Relaxed structures from a DFT study of Ti on Ga's site at the Ga core of the 90° Shockley partial in GaAs (F-43m)

They can include metastable forms and reference structures, such as a clean host or a free molecule. Learned potentials proposed many of the starting structures, and made any amorphous part.

The defect in the dipole's cell (As288Ga287Ti, charge +3), relaxed in r2SCAN:
576
Lattice="19.6274 -19.6999 0.0151 21.968 19.6999 -0.0305 0 0 16.0337" pbc="T T T"
As 20.419 -16.822 0.016
Ga 22.695 -15.975 0.022
As 15.679 -13.539 0.013
As 22.609 -13.524 0.013
Ga 17.997 -12.713 0.012
Ga 24.884 -12.658 0.011
As 10.981 -10.267 0.024
As 24.872 -10.22 0.003
Ga 20.285 -9.433 0.002
As 27.199 -6.972 -0.003
Ga 8.603 -6.156 0.023
Ga 29.507 -6.194 0.013
As 8.533 -3.693 0.029
As 29.566 -3.739 0.007
Ga 3.811 -2.871 0.022
Ga 1.09 0.423 0.03
As 35.446 2.821 0.004
Ga 37.756 3.705 -0.009
Ga 16.642 3.761 -0.01
As 30.6 6.099 0.029
As 16.709 6.191 -0.002
As 23.581 6.165 -0.009
Ga 32.938 6.943 0
Ga 19.008 6.998 -0.009
Ga 25.913 6.974 -0.002
As 12.132 9.426 -0.016
As 19.026 9.441 -0.003
As 25.947 9.435 -0.003
Ga 14.432 10.215 0.022
Ga 28.273 10.247 0.011
Ga 21.325 10.267 -0.01
As 21.286 12.72 -0.011
As 28.251 12.714 -0.003
Ga 16.694 13.467 -0.013
Ga 23.588 13.541 -0.011
As 23.478 15.997 -0.019
Ga 18.857 16.799 -0.02
As 3.436 -0.42 0.092
Ti 7.968 0.428 0.066
Ga 30.586 3.614 0.082
As 14.408 12.65 0.064
Ga 31.878 -3.015 0.212
Ga 13.865 0.627 0.222
As 32.436 -0.626 0.724
Ga 11.627 0.625 1.337
As 34.73 -0.62 1.74
As 12.266 -3.602 1.885
As 28.788 -0.473 1.94
Ga 24.338 0.432 1.915
As 10.945 2.944 1.905
Ga 8.689 7.042 1.949
As 16.981 -16.819 2.017
Ga 19.279 -15.981 2.023
As 19.165 -13.531 2.016
As 26.037 -13.484 1.997
Ga 14.469 -12.757 2.019
Ga 21.463 -12.704 2.016
As 14.468 -10.275 2.012
As 21.434 -10.252 2.007
As 28.3 -10.235 1.988
Ga 30.612 -9.493 1.997
Ga 9.819 -9.413 2.033
Ga 16.801 -9.448 2.009
Ga 23.732 -9.42 2.008
As 30.607 -7.071 2.003
As 16.847 -6.979 2.005
As 23.766 -6.97 2
As 9.835 -6.918 2.023
Ga 19.181 -6.16 2.001
Ga 26.07 -6.161 1.998
Ga 12.185 -6.092 1.956
As 5.04 -3.664 2.029
As 19.313 -3.699 1.996
As 26.164 -3.707 1.99
Ga 35.111 -3.038 2.006
Ga 21.651 -2.857 1.988
Ga 28.471 -2.929 2.006
Ga 14.696 -2.826 1.961
As 15.203 -0.406 1.992
As 21.985 -0.41 1.954
Ga 17.499 0.423 1.988
Ga 39.28 0.43 1.981
As 4.219 2.886 2.006
As 17.72 2.874 1.987
As 24.636 2.877 1.978
Ga 34.155 3.565 2.008
Ga 20.028 3.708 1.989
Ga 27.011 3.671 1.991
Ga 6.457 3.783 1.99
Ga 13.194 3.838 1.954
As 27.087 6.139 1.996
As 34.1 6.065 1.996
As 13.266 6.249 1.994
As 20.131 6.16 1.993
Ga 29.436 6.935 2.04
Ga 15.575 6.996 2
Ga 22.441 6.994 1.996
As 15.583 9.426 2.019
As 29.463 9.423 2.015
As 22.477 9.45 1.997
Ga 17.876 10.246 2.002
Ga 24.793 10.273 1.999
As 17.838 12.691 2.003
As 24.77 12.736 1.996
Ga 20.124 13.525 1.995
Ga 27.089 13.565 2.003
As 20.014 15.978 1.984
Ga 22.293 16.817 1.986
As 21.975 19.274 2.004
Ga 32.894 -6.298 2.111
Ga 7.366 -2.814 2.065
Ga 4.627 0.447 2.064
As 31.707 2.769 2.135
As 32.858 -3.87 2.237
As 7.055 -0.328 2.237
Ga 31.033 0.396 2.449
As 11.768 -0.368 3.651
Ga 11.185 -2.766 3.923
As 38.082 -0.433 3.919
Ga 27.645 0.407 3.896
Ga 35.695 0.412 3.879
As 14.291 2.886 3.93
Ga 9.825 3.842 3.921
As 9.835 6.261 3.94
As 20.438 -16.823 4.025
Ga 22.718 -15.982 4.035
As 15.674 -13.549 4.018
As 22.612 -13.536 4.02
Ga 17.993 -12.72 4.017
Ga 24.895 -12.704 4.016
As 10.982 -10.275 4.03
As 17.969 -10.262 4.012
As 24.861 -10.263 4.008
Ga 27.153 -9.461 3.997
Ga 13.305 -9.411 4.01
Ga 20.285 -9.438 4.01
As 20.326 -6.981 4.004
As 27.156 -7.032 4.001
As 13.332 -6.92 3.991
Ga 29.468 -6.328 4.007
Ga 15.689 -6.14 4.004
Ga 22.639 -6.148 4.002
Ga 8.676 -6.023 4.028
As 29.461 -3.915 3.995
As 36.243 -3.769 4.029
As 15.797 -3.672 3.998
As 22.76 -3.693 3.994
As 8.71 -3.501 4.038
Ga 3.803 -2.876 4.026
Ga 18.179 -2.867 3.999
Ga 25.075 -2.868 3.991
As 3.493 -0.416 4.049
As 18.566 -0.423 4.002
As 25.343 -0.416 3.964
Ga 1.151 0.427 4.012
Ga 14.064 0.429 3.955
Ga 20.907 0.428 3.988
As 28.147 2.829 4.019
As 21.155 2.878 3.99
As 35.416 2.853 3.996
As 7.558 3.004 4.005
Ga 16.591 3.704 3.977
Ga 23.491 3.711 3.987
Ga 37.752 3.695 3.982
As 16.684 6.15 3.999
As 23.596 6.17 3.994
Ga 32.94 6.931 4.01
Ga 12.129 7.038 3.989
Ga 18.989 6.973 3.995
Ga 25.929 6.988 3.998
As 19.017 9.421 4
As 12.128 9.457 4.004
As 25.972 9.458 3.999
Ga 14.441 10.203 4.031
Ga 21.316 10.257 4
Ga 28.303 10.293 4.01
As 21.282 12.711 3.998
As 28.311 12.781 4.001
Ga 16.694 13.483 4.015
Ga 23.583 13.536 3.997
As 23.473 15.992 3.99
Ga 18.858 16.817 3.981
Ga 30.57 3.607 4.131
As 30.595 6.093 4.072
As 14.426 12.627 4.074
Ga 31.671 -3.042 4.24
Ga 8.052 0.626 4.358
As 31.153 -0.639 4.768
Ga 10.339 0.686 5.294
As 28.849 -0.622 5.756
As 34.781 -0.484 5.926
Ga 39.257 0.419 5.93
As 10.924 2.983 5.906
Ga 13.204 3.759 5.9
As 16.961 -16.828 6.019
Ga 19.268 -15.995 6.026
As 19.157 -13.541 6.024
As 26.038 -13.488 6.031
Ga 14.506 -12.713 6.022
Ga 21.459 -12.715 6.024
As 21.428 -10.262 6.016
As 14.485 -10.245 6.01
As 28.305 -10.241 6
Ga 30.609 -9.475 6.026
Ga 9.817 -9.409 6.032
Ga 16.814 -9.434 6.014
Ga 23.726 -9.435 6.01
As 16.855 -6.972 6.003
As 23.754 -6.987 6.007
As 30.606 -7.049 6.034
As 9.831 -6.91 6.03
Ga 19.188 -6.157 6.007
Ga 26.058 -6.194 6.006
Ga 12.175 -6.078 6.009
As 26.127 -3.75 6.004
As 5.017 -3.698 6.022
As 19.319 -3.699 5.999
As 12.23 -3.58 6.011
Ga 28.427 -3.025 5.981
Ga 14.651 -2.878 6.029
Ga 21.657 -2.859 6
Ga 35.084 -2.947 6.016
Ga 7.326 -2.832 6.028
As 15.075 -0.426 5.995
As 21.979 -0.412 6.005
Ga 17.456 0.429 5.997
Ga 24.304 0.444 5.99
As 4.229 2.886 6.027
As 17.695 2.875 5.99
As 24.617 2.887 6.001
Ga 20.024 3.703 5.993
Ga 26.977 3.7 5.996
Ga 34.235 3.683 6.038
Ga 6.477 3.779 6.028
As 34.154 6.145 6.012
As 13.256 6.19 5.979
As 20.124 6.156 5.999
As 27.076 6.16 6.01
Ga 8.695 7.029 5.96
Ga 15.559 6.977 5.999
Ga 22.441 6.984 5.998
Ga 29.421 6.967 6.048
As 15.577 9.411 6.031
As 22.473 9.44 6.003
As 29.457 9.446 6.023
Ga 17.875 10.227 6.004
Ga 24.79 10.259 6.003
As 17.846 12.669 6.006
As 24.76 12.719 6
Ga 20.124 13.53 6
Ga 27.076 13.543 6
As 20.016 15.987 5.989
Ga 22.298 16.825 5.992
As 21.99 19.285 5.972
Ga 32.902 -6.288 6.088
Ga 4.511 0.435 6.098
As 31.908 2.82 6.15
As 32.871 -3.856 6.169
As 6.815 -0.412 6.179
Ga 32.554 0.439 6.458
As 10.465 -0.333 7.705
As 25.504 -0.417 7.93
Ga 27.901 0.419 7.891
Ga 35.937 0.386 7.88
Ga 9.829 3.829 7.91
As 20.43 -16.823 8.033
Ga 22.711 -15.982 8.036
As 15.679 -13.539 8.028
As 22.616 -13.53 8.027
Ga 17.997 -12.713 8.029
Ga 24.892 -12.664 8.02
As 10.979 -10.262 8.039
As 17.969 -10.253 8.023
As 24.875 -10.225 8.015
Ga 13.312 -9.434 8.017
Ga 20.285 -9.434 8.02
Ga 27.176 -9.422 8.003
As 13.352 -6.956 7.995
As 20.325 -6.975 8.015
As 27.201 -6.979 8.011
Ga 15.703 -6.167 8.013
Ga 29.507 -6.195 8.03
Ga 8.612 -6.118 8.037
Ga 22.641 -6.148 8.012
As 36.235 -3.796 8.002
As 15.835 -3.703 8.006
As 22.765 -3.688 8.007
As 29.566 -3.74 8.024
As 8.54 -3.645 8.042
Ga 3.817 -2.869 8.036
Ga 18.198 -2.878 8.006
Ga 25.086 -2.857 8.002
Ga 10.864 -2.791 7.955
As 18.526 -0.429 8.005
As 38.236 -0.44 7.967
Ga 1.111 0.421 8.045
Ga 20.859 0.429 7.996
Ga 14.405 0.656 8.009
As 35.447 2.82 8.02
As 7.619 2.899 8.013
As 21.138 2.875 8.001
As 28.184 2.857 7.977
As 14.282 3.032 7.979
Ga 23.476 3.715 8.002
Ga 37.757 3.704 8.007
Ga 16.637 3.751 7.997
As 30.6 6.1 8.046
As 9.833 6.245 7.965
As 16.692 6.183 8.009
As 23.582 6.168 8.008
Ga 32.937 6.946 8.017
Ga 12.135 6.995 7.985
Ga 19.001 6.987 8.005
Ga 25.916 6.979 8.015
As 12.136 9.419 8.001
As 19.019 9.433 8.013
As 25.953 9.442 8.013
Ga 14.433 10.212 8.037
Ga 21.321 10.262 8.007
Ga 28.28 10.261 8.028
As 21.285 12.717 8.005
As 28.261 12.733 8.013
Ga 16.694 13.465 8.004
Ga 23.588 13.54 8.005
As 23.483 15.997 7.997
Ga 18.857 16.797 7.996
As 3.462 -0.416 8.11
Ga 8.022 0.447 8.115
Ga 30.587 3.615 8.099
As 14.408 12.647 8.081
Ga 31.878 -3.016 8.229
As 32.436 -0.628 8.74
As 34.73 -0.621 9.756
Ga 11.051 0.673 9.803
As 12.226 -3.611 9.903
Ga 24.33 0.431 9.94
As 16.982 -16.82 10.031
Ga 19.281 -15.983 10.035
As 19.166 -13.533 10.03
As 26.036 -13.487 10.01
Ga 14.47 -12.758 10.033
Ga 21.465 -12.706 10.027
As 14.468 -10.276 10.025
As 21.436 -10.254 10.022
As 28.302 -10.238 10.005
Ga 30.614 -9.498 10.014
Ga 9.814 -9.414 10.048
Ga 16.8 -9.446 10.029
Ga 23.734 -9.422 10.019
As 30.608 -7.075 10.02
As 16.844 -6.976 10.029
As 23.768 -6.973 10.015
As 9.823 -6.917 10.038
Ga 19.18 -6.159 10.02
Ga 26.073 -6.165 10.012
Ga 12.171 -6.102 9.975
As 5.038 -3.667 10.047
As 19.309 -3.697 10.02
As 26.167 -3.711 10.007
Ga 35.112 -3.039 10.022
Ga 14.646 -2.88 9.977
Ga 21.648 -2.859 10.008
Ga 28.473 -2.93 10.023
As 28.792 -0.474 9.958
As 15.064 -0.425 10.043
As 21.97 -0.411 9.989
Ga 17.444 0.428 10.006
Ga 39.278 0.429 9.992
As 4.233 2.882 10.023
As 17.691 2.874 10.006
As 24.633 2.876 9.995
As 10.888 3.057 9.971
Ga 34.155 3.565 10.024
Ga 20.018 3.705 10.004
Ga 27.01 3.67 10.008
Ga 6.473 3.78 9.992
Ga 13.203 3.796 10.034
As 27.086 6.138 10.013
As 34.1 6.065 10.011
As 13.253 6.218 10.009
As 20.121 6.156 10.011
Ga 8.685 7.04 9.967
Ga 15.565 6.98 10.022
Ga 22.436 6.99 10.012
As 15.576 9.414 10.036
As 22.473 9.447 10.013
As 29.46 9.423 10.031
Ga 17.87 10.237 10.019
Ga 24.79 10.271 10.015
As 17.835 12.684 10.019
As 24.768 12.734 10.012
Ga 20.121 13.521 10.011
Ga 27.086 13.566 10.018
As 20.013 15.974 10
Ga 22.292 16.814 10
As 21.97 19.271 10.008
Ga 32.894 -6.3 10.128
Ga 7.355 -2.794 10.078
Ga 4.662 0.442 10.085
Ga 29.435 6.934 10.056
As 7.071 -0.33 10.23
As 31.708 2.769 10.152
As 32.859 -3.872 10.254
Ga 31.037 0.395 10.467
As 11.717 -0.423 11.857
As 38.081 -0.433 11.932
Ga 27.647 0.406 11.912
Ga 35.695 0.412 11.895
As 20.435 -16.823 12.039
Ga 22.716 -15.98 12.039
As 15.674 -13.549 12.033
As 22.61 -13.534 12.033
Ga 17.994 -12.721 12.032
Ga 24.89 -12.696 12.023
As 10.982 -10.279 12.043
As 17.97 -10.263 12.028
As 24.859 -10.258 12.022
Ga 27.153 -9.46 12.013
Ga 13.307 -9.42 12.023
Ga 20.286 -9.44 12.025
As 20.328 -6.982 12.019
As 27.157 -7.032 12.017
As 13.331 -6.931 12.002
Ga 29.469 -6.328 12.023
Ga 22.641 -6.151 12.017
Ga 15.682 -6.129 12.026
As 29.463 -3.916 12.012
As 36.243 -3.77 12.046
As 15.777 -3.651 12.026
As 22.761 -3.696 12.009
Ga 3.796 -2.876 12.04
Ga 11.139 -2.85 11.964
Ga 18.16 -2.86 12.014
Ga 25.077 -2.871 12.006
As 3.468 -0.417 12.04
As 18.469 -0.41 12.049
As 25.346 -0.42 11.979
Ga 1.134 0.427 12.017
Ga 20.846 0.427 12.005
As 28.147 2.828 12.035
As 14.284 2.895 12.004
As 21.14 2.874 12.005
As 35.416 2.852 12.012
As 7.54 3.021 12.035
Ga 16.596 3.706 12.018
Ga 23.482 3.705 12.001
Ga 37.752 3.694 11.996
Ga 9.795 3.883 12.034
As 16.677 6.15 12.024
As 23.59 6.165 12.01
As 9.826 6.289 11.979
Ga 32.94 6.928 12.024
Ga 12.132 7.029 12.017
Ga 18.985 6.97 12.016
Ga 25.924 6.983 12.014
As 19.013 9.418 12.019
As 12.13 9.45 12.019
As 25.967 9.453 12.015
Ga 14.441 10.2 12.05
Ga 21.313 10.254 12.018
Ga 28.298 10.284 12.028
As 21.279 12.708 12.015
As 28.301 12.771 12.019
Ga 16.694 13.481 12.031
Ga 23.58 13.533 12.012
As 23.468 15.989 12.006
Ga 18.857 16.816 11.996
Ga 8.665 -6.046 12.053
As 8.68 -3.525 12.055
Ga 14.019 0.46 12.075
Ga 30.57 3.605 12.147
As 30.594 6.091 12.088
As 14.426 12.625 12.091
Ga 31.673 -3.043 12.256
Ga 8.041 0.642 12.337
As 31.156 -0.639 12.785
Ga 10.239 0.647 13.47
As 28.852 -0.622 13.771
As 34.784 -0.483 13.944
Ga 39.252 0.419 13.945
As 16.958 -16.828 14.034
Ga 19.264 -15.994 14.039
As 19.156 -13.541 14.039
As 26.027 -13.46 14.048
Ga 14.508 -12.715 14.038
Ga 21.457 -12.714 14.038
As 21.427 -10.262 14.032
As 14.486 -10.248 14.026
As 28.301 -10.226 14.023
Ga 30.61 -9.473 14.042
Ga 9.817 -9.424 14.048
Ga 16.814 -9.432 14.028
Ga 23.725 -9.434 14.027
As 16.855 -6.969 14.017
As 23.755 -6.987 14.024
As 30.607 -7.047 14.049
As 9.83 -6.931 14.049
Ga 19.188 -6.155 14.019
Ga 26.058 -6.194 14.022
Ga 12.18 -6.113 14.027
As 26.128 -3.75 14.019
As 5.003 -3.703 14.041
As 19.314 -3.697 14.007
As 12.252 -3.624 14.019
Ga 28.429 -3.025 13.997
Ga 21.651 -2.861 14.011
Ga 35.085 -2.946 14.032
As 21.964 -0.413 14.003
Ga 24.294 0.442 13.995
As 4.21 2.897 14.045
As 17.692 2.865 14.021
As 24.612 2.884 14.013
As 10.93 2.955 13.958
Ga 20.016 3.696 14.012
Ga 26.974 3.696 14.01
Ga 6.447 3.815 14.037
Ga 13.22 3.753 14.013
As 34.154 6.144 14.029
As 13.252 6.186 14.007
As 20.121 6.151 14.018
As 27.073 6.156 14.026
Ga 8.687 7.049 13.997
Ga 15.557 6.974 14.032
Ga 22.436 6.98 14.015
As 22.47 9.437 14.019
As 29.454 9.438 14.039
Ga 17.874 10.226 14.024
Ga 24.787 10.255 14.02
As 17.845 12.669 14.023
As 24.755 12.716 14.017
Ga 20.123 13.53 14.017
Ga 27.071 13.533 14.019
As 20.014 15.987 14.006
Ga 22.295 16.825 14.008
As 21.984 19.285 13.985
Ga 32.903 -6.287 14.105
Ga 7.319 -2.861 14.055
Ga 14.648 -2.806 14.056
Ga 4.431 0.444 14.096
Ga 17.319 0.426 14.067
Ga 34.235 3.682 14.055
Ga 29.418 6.96 14.064
As 15.576 9.409 14.051
As 32.872 -3.855 14.186
As 6.73 -0.422 14.157
As 14.916 -0.347 14.182
As 31.908 2.819 14.166
Ga 32.556 0.439 14.475
As 10.204 -0.516 15.709
As 25.501 -0.417 15.936
Ga 27.899 0.419 15.903
Ga 35.938 0.387 15.9
As 17.968 -10.254 16.037
Ga 13.315 -9.44 16.036
Ga 27.172 -9.413 16.026
As 13.36 -6.965 16.015
As 20.325 -6.974 16.029
Ga 15.706 -6.157 16.025
Ga 22.641 -6.147 16.028
As 36.235 -3.794 16.02
As 15.837 -3.695 16.012
As 22.764 -3.688 16.019
Ga 10.883 -2.896 15.951
Ga 18.196 -2.873 16.017
Ga 25.084 -2.857 16.017
As 18.532 -0.427 16.002
As 38.239 -0.437 15.988
Ga 20.856 0.428 15.996
As 7.594 2.91 16.018
As 21.141 2.874 16.017
As 28.182 2.857 15.993
As 14.351 3.004 16.022
Ga 23.475 3.712 16.017
Ga 9.855 3.815 15.964
As 9.829 6.238 15.984
Ga 12.132 7.003 16.01
